Computed values

PBE+D3(BJ) predicts that hexagonal HgPbSe2 in P-6m2 (under 2 GPa pressure) has a calculated bandgap of 0.00 eV.